{"compound": "initial intermediate of aqueous F⁻ cleavage of the Si-N bond in SiF3-NHBH2, a cluster model for SiBN", "system": "3 further explicit waters, etchant at 1 mol/L, associative path; at this point: adduct", "method": "B3LYP-D4/C-PCM", "d(Si–N) for the bond to the leaving group [Å]": 1.745}
{"compound": "gas-phase reaction between Pt(CH3)2(CO)2 and atomic Cl yielding Pt(CH2)(CH3)(CO)2 and HCl by abstraction", "method": "ωB97X-D3(BJ)", "length of the reacting C–H bond in the first reactant [Å]": 1.10, "Mayer bond order of the reacting C-H bond in the first reactant": 0.95, "net charge on the Pt atom in reactant 1 by Hirshfeld partitioning [e]": 0.27, "q_Hirshfeld(C) at the reaction site in the first reactant [e]": -0.26}
{"compound": "beta-Si3N4", "space_group": "P6_3/m", "system": "Rh_i, charge -2, spin 1/2, about C3h symmetry, nucleus: Si with 4 N at 1.77 to 1.85 Å and 1 Rh at 2.47 Å, 2.47 Å from the atom with the most spin, mean of 3 alike", "method": "HSE", "remark": "this charge is never the stable one", "spin density integrated over the atom's Voronoi cell [electrons]": 0.061, "s-orbital spin population in the atom's PAW sphere [electrons]": 0.004, "p-orbital spin population in the atom's PAW sphere [electrons]": 0.016, "d-projected spin magnetization within the atom's PAW sphere [electrons]": 0.010}
{"compound": "rhombohedral Bi2Te3", "system": "Na_Bi, μi = μi(pure element) for every species", "method": "r2SCAN+rVV10 with HSE06 band edges", "remark": "not checked against measurements", "ΔHf (EF = E_VBM + Eg/2) [eV]": -0.81, "thermodynamically stable charge state at EF = E_VBM + Eg/2 [e]": -2}
{"compound": "t-HfO2 (P42/nmc) doped with N and F at 1.56% and 1.56% of the anion positions, respectively", "system": "supercell of Hf32O62NF, σij = 0 for all components", "method": "GGA-PBEsol", "remark": "the same calculation in r2SCAN+rVV10 missed its lab check; the tetragonal cell has distorted in this method", "E − E_Pca2_1 [meV per formula unit]": 69.8}
{"compound": "near-surface diffusion of atomic O into the Ru(0001) slab", "system": "adsorbed oxygen at 15.7 atoms per nm² (9 per cell), only the most loosely bound atom below the surface, moving from its most favorable site at most 2.15 Å deep to the most favorable one between 2.15 and 4.3 Å deep", "method": "BEEF-vdW + harmonic transition-state theory on rescaled rev-vdW-DF2 geometries and vibrations", "remark": "not checked against measurements", "log10 k (k in s⁻¹) at 200 °C": -3.4, "log10 k (k in s⁻¹) at 300 °C": -0.5, "log10 k (k in s⁻¹) at 400 °C": 1.5}
{"compound": "amorphous multicomponent oxide with In, Ga and Zn cations in a mole ratio of 3:1:1", "system": "In atom (bonded to 6 O; 3.16 Å from the defect) at interstitial H (charge +1; as a hydroxyl; nearest metals Ga at 2.4 Å, In at 2.6 Å, Ga at 2.6 Å, In at 2.9 Å and In at 2.9 Å)", "method": "r²SCAN", "remark": "not checked against measurements; a learned potential made the glass; without the cell's charged background, about 0.2 eV higher per unit of positive charge; with the core hole its sign may differ", "ΔEB(In 1s, initial state) with respect to the pristine-film In average [eV]": 0.10, "initial-state contribution to the In 1s binding energy shift, referenced to the same atom with no defect present [eV]": 0.15}
{"compound": "MnP-type NiSi (101) twin boundary with Mn in place of Si", "system": "number of solute atoms per unit GB area = 0.99 nm⁻²", "method": "r²SCAN", "remark": "a lower structure may exist", "nearest-neighbour Mn–Ni spacing (minimum) [Å]": 2.44, "nearest-neighbour Mn–Si spacing (minimum) [Å]": 2.71, "Bader charge on the manganese solute [e]": 0.83, "dilation normal to the GB plane relative to the clean GB [Å]": 0.02, "m_Mn, magnetic moment of the Mn solute [μB]": 3.93}
{"compound": "Ge dangling bond backed by Si_2Ge, with added F, in the interface region of SiO2 on a strain-relaxed Si0.75Ge0.25(001) substrate", "system": "1.4 angstroms inside the Si0.75Ge0.25 from interface 1", "method": "r²SCAN", "remark": "one site in one model; shallow levels aren't counted; a lower structure may be missing", "charge state with the lowest formation energy at every Fermi level in the Si0.75Ge0.25 gap [e]": 0.00}
{"compound": "Si(110), with one H on each top Si atom", "system": "etch step (*Si)(*SiH)2Si(OH) + HF(g) → (*SiH)2SiF(OH) + *SiH (HF breaking the Si-Si back bond), 1.25 nm² cell", "method": "r2SCAN+rVV10", "Si-F distance at the transition state (a bond that the reaction forms) [Å]": 2.08, "Si-H distance at the transition state (a bond that the reaction forms) [Å]": 1.99, "scissile F–H bond length in the transition structure [Å]": 1.02, "TS bond distance of the Si–Si bond cleaved in the reaction [Å]": 3.00, "TS imag. freq. (lower limit) [1/cm]": 261}
{"compound": "Pt", "space_group": "Fm-3m", "system": "step along [011] on the (100) surface, unreconstructed, one layer high, from the vicinal (5 -1 1) surface with terraces 6.9 Å wide", "method": "LDA on rescaled PBEsol geometries", "remark": "such dipoles came out smaller than the few measured ones", "step-induced dipole moment μ per edge repeat (μ > 0 lowers the work function) [D]": 0.052}
{"compound": "a-Si:H supercell of composition H12Si108 (hydrogen atomic fraction 10%)", "system": "one Xe atom, at one cell's bottleneck, in a ring of 11 Si atoms, centred 2.19 Å from the nearest atom of the undisturbed glass, closest contact Xe to Si 2.90 Å", "method": "r2SCAN+rVV10", "remark": "not checked against measurements; a learned potential made the glass; bonds of the glass change; a lower path may be missing", "energy barrier for permeation from the gas phase to the highest saddle point on the most favourable path through the glass [eV]": 6.20, "activation energy for diffusion, from the most stable site to the top of the easiest path through the glass [eV]": 6.22, "zero-point contribution to the permeation barrier [eV]": 0.02}